{"compound": "Mn₃Pt", "space_group": "#221", "system": "(1 1 1)-oriented surface, 6.2 Å thick", "method": "mBEEF", "remark": "doubtful", "net magnetic moment [μB per atom]": 2.88}
{"compound": "Sr₄MgZn₃", "space_group": "#25", "system": "neutral magnesium antisite on the strontium site (next to 7 Zn), 32-site supercell", "method": "r²SCAN", "mean outward shift of the defect site's first shell of neighbours [Å]": -0.084, "largest shift of a host atom [Å]": 0.196}
{"compound": "rhombohedral La₂CoMnO₆", "system": "(112̄0)-oriented surface, 8.2 Å thick", "method": "HSE06", "electron affinity [eV]": 4.42}
{"compound": "ZrMoS4", "space_group": "P-3m1", "system": "Br substituting for S (site 4 of 4), 1 in 32", "method": "r²SCAN", "remark": "doubtful: it includes the strain energy of another functional's geometry", "substitution energy [eV]": 0.79}
{"compound": "Sr3Fe3Si2SbO14", "space_group": "P321", "system": "Mn substituting for Fe, 1 in 6", "method": "r²SCAN", "remark": "not the ground state; doubtful: two programs disagree under PBEsol", "substitution energy [eV]": -0.82}
{"compound": "HfTa₂MoC₄", "space_group": "#12", "method": "PET-OMAD-S (machine-learned potential)", "shear modulus (Hill average) [GPa]": 150.4, "Young's modulus (Hill average) [GPa]": 383.7, "Poisson's ratio (Hill average)": 0.276, "longitudinal speed of sound in a polycrystal [km/s]": 6.144, "transverse speed of sound in a polycrystal [km/s]": 3.418, "elastic Debye temperature [K]": 509.0}
{"compound": "Mg2La3In", "space_group": "P4/mmm", "system": "(110) surface, 11.0 Å film", "method": "MS1", "remark": "doubtful: it includes the strain energy of another functional's geometry", "surface energy [J/m²]": 0.78}
{"compound": "Cs₂Ca₂PAs", "space_group": "#99", "method": "PBEsol", "shear modulus (Hill average) [GPa]": 12.06, "Young's modulus (Hill average) [GPa]": 30.77, "elastic constant C11 [GPa]": 47.76, "elastic constant C12 [GPa]": 7.72}
{"compound": "Cs3IrH6", "space_group": "Fm-3m", "method": "PBEsol", "computed smallest direct gap [eV]": 2.825}
{"compound": "Zr₂AgS₄", "space_group": "#227", "system": "substitutional selenium impurity at the sulfur site, substituted fraction x = 1/32", "method": "GFN1-xTB (tight binding)", "density of states within about 0.4 eV of the Fermi level [states/eV per atom]": 1.820}
{"compound": "Hf₆Sn₂Ge", "space_group": "#189", "method": "r²SCAN", "volume [Å³ per atom]": 21.0}
{"compound": "MgCd₂Te₃", "space_group": "#4", "system": "neutral tellurium vacancy defect (site 3 of 3), 24-site supercell", "method": "LMBJ", "computed widest gap near the Fermi level [eV]": 1.865, "computed gap between filled and empty levels [eV]": 1.865}